{"compound": "LaPtGe3", "space_group": "P2/m", "system": "(100) surface, 8.5 Å film", "method": "DFT (PBEsol)", "γ_surf [J m-2]": 1.20}
{"compound": "Mg2Ir2Si", "space_group": "P4/mbm", "system": "(100) surface, 9.1 Å film", "method": "rev-vdW-DF2", "remark": "doubtful: it includes the strain energy of another functional's geometry", "γ_surf [J m-2]": 1.98}
{"compound": "(010) Hf3Ti2In surface", "space_group": "Cmmm", "system": "t_film = 19.8 Å", "method": "HSE06 hybrid DFT", "remark": "doubtful: it includes the strain energy of another functional's geometry", "γ_surf [J m-2]": 2.17}
{"compound": "(11-20) La2IrAg surface", "space_group": "R-3m", "system": "t_film = 12.6 Å", "method": "r2SCAN+SOC", "γ_surf [J m-2]": 0.96}
{"compound": "(100) Sc2FeAl4Ge2 surface", "space_group": "I4/mmm", "system": "t_film = 6.0 Å", "method": "DFT (PBEsol)", "γ_surf [J m-2]": 1.61}
{"compound": "(11-20) BaCaAu2As2 surface", "space_group": "P-3m1", "system": "t_film = 8.9 Å", "method": "MS1", "remark": "doubtful: it includes the strain energy of another functional's geometry", "γ_surf [J m-2]": 0.76}
{"compound": "(311) L12 TiCo3 surface", "space_group": "Pm-3m", "system": "t_film = 4.3 Å", "method": "DFT (PBEsol)", "remark": "doubtful", "γ_surf [J m-2]": 2.86}
{"compound": "ZnInNO", "space_group": "Pca21", "system": "(100) surface, 8.8 Å film", "method": "HSE06 hybrid DFT", "γ_surf [J m-2]": 1.15}
{"compound": "Nb4CoAs", "space_group": "P4/mcc", "system": "(101) surface, 7.8 Å film", "method": "SevenNet-l3i5 (machine-learned potential)", "γ_surf [J m-2]": 1.63}
{"compound": "(11-20) cesium dibromoiodide surface", "space_group": "R-3m", "system": "t_film = 6.4 Å", "method": "r2SCAN+SOC", "remark": "doubtful: it includes the strain energy of another functional's geometry", "γ_surf [J m-2]": 0.07}
{"compound": "(100) SrLa2Sn2 surface", "space_group": "P4/mbm", "system": "t_film = 13.5 Å", "method": "r2SCAN+SOC", "γ_surf [J m-2]": 1.06}
{"compound": "(100) HfTi2Al2 surface", "space_group": "P4/mbm", "system": "t_film = 7.4 Å", "method": "mBEEF", "remark": "doubtful: it includes the strain energy of another functional's geometry", "γ_surf [J m-2]": 2.02}
{"compound": "LaIrAl2", "space_group": "R3m", "system": "(11-20) surface, 4.4 Å film", "method": "DFT-LDA", "remark": "doubtful: it includes the strain energy of another functional's geometry", "γ_surf [J m-2]": 1.43}
{"compound": "(100) RhNi3 surface", "space_group": "I4/mmm", "system": "t_film = 5.3 Å", "method": "vdW-DF2", "remark": "doubtful: it includes the strain energy of another functional's geometry", "γ_surf [J m-2]": 1.59}
{"compound": "(010) ScPdAu4 surface", "space_group": "C2/m", "system": "t_film = 12.9 Å", "method": "HSE12s", "remark": "doubtful: it includes the strain energy of another functional's geometry", "γ_surf [J m-2]": 1.16}
{"compound": "(11-20) SrMgPd2 surface", "space_group": "R-3m", "system": "t_film = 13.5 Å", "method": "DFT-LDA", "remark": "doubtful: it includes the strain energy of another functional's geometry", "γ_surf [J m-2]": 1.15}
{"compound": "La6CN2", "space_group": "P-1", "system": "(100) surface, 10.7 Å film", "method": "DFT-LDA", "remark": "doubtful: it includes the strain energy of another functional's geometry", "γ_surf [J m-2]": 0.93}
{"compound": "(11-20) InGaPSb surface", "space_group": "P3m1", "system": "t_film = 6.3 Å", "method": "r2SCAN meta-GGA", "γ_surf [J m-2]": 0.34}
{"compound": "(010) Mg6SSe5 surface", "space_group": "C2/m", "system": "t_film = 17.2 Å", "method": "SCAN", "remark": "doubtful: it includes the strain energy of another functional's geometry", "γ_surf [J m-2]": 0.80}
{"compound": "(100) MnNiCu2 surface", "space_group": "I4/mmm", "system": "t_film = 7.0 Å", "method": "HSE06 hybrid DFT", "remark": "doubtful: it includes the strain energy of another functional's geometry", "γ_surf [J m-2]": 1.51}
{"compound": "(100) NbWB surface", "space_group": "Cmcm", "system": "t_film = 4.9 Å", "method": "r2SCAN meta-GGA", "γ_surf [J m-2]": 4.15}
{"compound": "(010) Ca2Pt2GaSn3 surface", "space_group": "Cm", "system": "t_film = 8.7 Å", "method": "HSE06 hybrid DFT", "remark": "doubtful: it includes the strain energy of another functional's geometry", "γ_surf [J m-2]": 0.90}
{"compound": "(001) Zr4Ag surface", "space_group": "I4/mmm", "system": "t_film = 10.6 Å", "method": "PET-OMat-S (machine-learned potential)", "γ_surf [J m-2]": 1.45}
{"compound": "(010) MgMnZn6 surface", "space_group": "Amm2", "system": "t_film = 12.4 Å", "method": "AM05", "remark": "doubtful: it includes the strain energy of another functional's geometry", "γ_surf [J m-2]": 1.59}